Simulation summary

amorphous Te-Sb-In (20 at.% Sb and 5 at.% In, balance Te) was studied in r²SCAN+rVV10 (remark: a learned potential made the glass), where its density equals 5.867 g/cm³, its Young's modulus equals 22.3 GPa, its mean coordination equals 2.69, its mean bond length equals 2.894 Å and its formation energy equals 0.00244 eV/atom.
amorphous silicon calcium phosphorus oxide (Si0.68Ca0.16P0.16O1.92) was studied in r²SCAN+rVV10 (remark: a learned potential made the glass), where its density equals 2.359 g/cm³, its Young's modulus equals 56.3 GPa, its mean coordination of the cations equals 4.30, its mean bond length equals 1.766 Å and its formation energy equals -2.92 eV/atom.
Within r²SCAN, amorphous titanium tantalum germanium niobium oxide (Ti0.48Ta0.25Ge0.2Nb0.07O2.16) (remark: a learned potential made the glass) is found to have a static dielectric constant of 18.7.
Within r²SCAN, Co-B glass (14 at.% B, balance Co) (remark: a learned potential made the glass) is found to have a density of 8.555 g/cm³, a mean coordination of 12.3, a mean bond length of 2.433 Å and a formation energy of 0.0678 eV/atom.
Co-Al-W-Zr glass (19 at.% Al, 14 at.% W and 11 at.% Zr, balance Co) was studied in r²SCAN (remark: a learned potential made the glass), where its density equals 9.234 g/cm³, its mean coordination equals 12.4, its mean bond length equals 2.664 Å and its formation energy equals -0.0319 eV/atom.
amorphous aluminum magnesium hafnium silicon oxide (Al0.41Mg0.27Hf0.18Si0.14O1.525) was studied in r²SCAN with HSE06's shift (remark: a learned potential made the glass), where its calculated Tauc gap equals 5.98 eV and its refractive index at 633 nm equals 1.726.
Within r²SCAN+rVV10, amorphous Zr-Y-O (cation ratio Zr:Y = 81:19) (remark: a learned potential made the glass) is found to have a density of 5.428 g/cm³, a Young's modulus of 132 GPa, a mean coordination of the cations of 6.53, a mean bond length of 2.163 Å and a formation energy of -3.71 eV/atom.
Within r²SCAN, Fe-B-Co-Ni glass (20 at.% B, 12 at.% Co and 8 at.% Ni, balance Fe) (remark: a learned potential made the glass) is found to have a density of 7.571 g/cm³, a mean coordination of 12.2, a mean bond length of 2.459 Å and a formation energy of 0.00472 eV/atom.
amorphous zinc germanium indium oxide (Zn0.56Ge0.24In0.2O1.34) was studied in r²SCAN with HSE06's shift (remark: a learned potential made the glass), where its refractive index at 633 nm equals 1.962.
Within r²SCAN+rVV10, amorphous tin indium silicon oxide (Sn0.65In0.19Si0.16O1.905) (remark: a learned potential made the glass) is found to have a density of 5.877 g/cm³, a Young's modulus of 103 GPa, a mean coordination of the cations of 5.47, a mean bond length of 2.028 Å and a formation energy of -1.93 eV/atom.
amorphous yttrium silicon oxide (Y0.59Si0.41O1.705) was studied in r²SCAN+rVV10 (remark: a learned potential made the glass), where its density equals 4.232 g/cm³, its Young's modulus equals 106 GPa, its mean coordination of the cations equals 5.56, its mean bond length equals 2.116 Å and its formation energy equals -3.52 eV/atom.
Within r²SCAN+rVV10, amorphous ITO (In:Sn = 84:16) (remark: a learned potential made the glass) is found to have a density of 6.866 g/cm³, a Young's modulus of 116 GPa, a mean coordination of the cations of 5.75, a mean bond length of 2.153 Å and a formation energy of -1.78 eV/atom.
Within r²SCAN+rVV10, amorphous tantalum zinc oxide (Ta0.6Zn0.4O1.9) (remark: a learned potential made the glass) is found to have a density of 7.260 g/cm³, a Young's modulus of 95.1 GPa, a mean coordination of the cations of 5.21, a mean bond length of 1.977 Å and a formation energy of -2.63 eV/atom.
Within r²SCAN, amorphous hafnium zirconium lanthanum oxide (Hf0.39Zr0.36La0.25O1.875) (remark: a learned potential made the glass) is found to have a static dielectric constant of 22.9.
amorphous aluminum titanium oxide (Al0.55Ti0.45O1.725) was studied in r²SCAN (remark: a learned potential made the glass), where its static dielectric constant equals 17.7.
amorphous Hf46Ta27Y16La11 oxide was studied in r²SCAN+rVV10 (remark: a learned potential made the glass), where its density equals 8.074 g/cm³, its Young's modulus equals 117 GPa, its mean coordination of the cations equals 6.38, its mean bond length equals 2.158 Å and its formation energy equals -3.57 eV/atom.